Computed values

Cl interface diffusion at the Cu(111) ∥ α-Al₂O₃(0001) CSL interface (Al-terminated), matched at 13:4 surface cells, rotated by 13.9°, Al2O3 strained by -4.2% and -4.2% | RPBE (remark: the same calculation in r2SCAN missed its lab check; an idealized interface; the cell's two interfaces act on each other across the thin layer) | energy of substitutional Cl above the most favourable Cl configuration there: 0.31 eV
Cl diffusion along the coincidence interface of Ru(0001) with Si-terminated 3C-SiC(111), matched at 4:3 surface cells, rotated by 30°, SiC strained by 1.4% and 1.4% | r2SCAN (remark: this method missed its lab check; an idealized interface) | energy of substitutional Cl above the most favourable Cl configuration there: 0.00 eV | energy of the Cl_Ru–v_Ru pair above the most favourable Cl configuration there: 0.34 eV | relative stability of the Cl interstitial/interstitialcy (energy above the lowest-energy Cl state there): 2.19 eV
Cl diffusion in the Ir bulk | PBEsol (remark: the same calculation in r2SCAN missed its lab check) | energy of substitutional Cl above the most favourable Cl configuration there: 0.00 eV | energy of the Cl_Ir–v_Ir pair above the most favourable Cl configuration there: 0.20 eV